Simulation summary

Within r2SCAN meta-GGA, Ti3N (space group Cmmm) (remark: without LO-TO splitting) is found to have an ω<sub>max</sub>(Γ) of 684 cm⁻¹.

Ca<sub>3</sub>LaFe<sub>4</sub>C<sub>4</sub> (space group I4mm) was studied in PET-OMat-S (machine-learned potential), where its arithmetic mean of the Voigt and Reuss shear moduli equals 48.77 GPa, its modulus of elasticity (Hill average) equals 114.2 GPa, its highest phonon frequency at q = 0 for the cell used in the calculation equals 622.8 cm⁻¹, its formation energy referenced to the P4/nmm phases of CaFeC and LaFeC equals 3.068 meV atom⁻¹, its VRH Poisson's ratio equals 0.171 and its v<sub>L</sub> (polycrystal) equals 5.270 km/s.

Within DFT (PBEsol), tricopper arsenide (space group Pm-3m) (remark: doubtful) is found to have an orientationally averaged electronic relative permittivity ε<sub>r</sub>,∞ of 8.471 and a n<sub>∞</sub> (orientational average) of 2.910.

Within r2SCAN meta-GGA, La<sub>2</sub>C<sub>2</sub>P<sub>4</sub>ClF (space group Pm) (remark: doubtful: the gap is so narrow that the bands may be inverted) is found to have an average electron effective mass of 0.62 mₑ.

Li<sub>2</sub>BaBiP (space group I4mm) was studied in PET-MAD-S 1.6 (machine-learned potential), where its elastic stiffness c44 equals 34.15 GPa, its VRH Poisson's ratio equals 0.168, its v<sub>L</sub> (polycrystal) equals 3.804 km/s, its shear sound speed (polycrystalline) equals 2.403 km/s and its Debye temperature derived from elastic moduli equals 271.4 K.

PbGeSi6 (space group Cm) was studied in MACE-MPA-0 (machine-learned potential) (remark: without LO-TO splitting), where its ω<sub>max</sub>(Γ) equals 412 cm⁻¹.

Within DFT (PBEsol), Zr<sub>3</sub>TiAu<sub>4</sub>Al<sub>4</sub> (space group C2/m) is found to have a volume of 17 Å³ per atom.

InTe (space group C2/m) (on the lattice of InSe) was studied in rVV10, where its wavenumber of the lowest-lying optical phonon at the Brillouin zone centre (negative if imaginary) equals 19.74 cm⁻¹.

Within PET-OMAD-S (machine-learned potential), TiSi<sub>4</sub>C<sub>5</sub> (space group Imm2) is found to have an arithmetic mean of the Voigt and Reuss shear moduli of 108.5 GPa, a modulus of elasticity (Hill average) of 275.5 GPa, a VRH Poisson's ratio of 0.269, a v<sub>L</sub> (polycrystal) of 10.11 km/s, a shear sound speed (polycrystalline) of 5.681 km/s and a Debye temperature derived from elastic moduli of 849.4 K.

Within r2SCAN+D3(BJ)-ATM, TeSe<sub>3</sub>O (space group P1) ((010) biaxial strain, ε = +1%) is found to have a strain energy of 0.310 meV atom⁻¹ and a mean in-plane stress σ<sub>∥</sub> (positive = tensile) of 0.181 GPa.

Within HSEsol, Ba3NiO4 (space group R-3c) (-1.2% uniaxial strain along [11-20]) is found to have a calculated band gap of 3.4 eV.

Within HSE06 hybrid DFT, ScGeSb (space group P4/nmm) is found to have a volume of 21 Å³ per atom.

Ta<sub>2</sub>Nb<sub>4</sub>MoW<sub>5</sub> (space group Cm) was studied in TM, where its D(E) averaged from about 0.4 eV below to about 0.4 eV above E<sub>F</sub> equals 0.778 states/eV per atom.

Within DFT-LDA, TaMo<sub>7</sub> (space group Cmmm) is found to have a D(E) averaged from about 0.2 eV below to about 0.2 eV above E<sub>F</sub> of 0.584 states/eV per atom.

Within SevenNet-l3i5 (machine-learned potential), CaZrPbO5 (space group P-1) is found to have a bulk modulus B of 119 GPa.

Within DFT (PBEsol), PBiO<sub>5</sub> (space group C2/c) (remark: without LO-TO splitting) is found to have an ω<sub>max</sub>(Γ) of 999 cm⁻¹.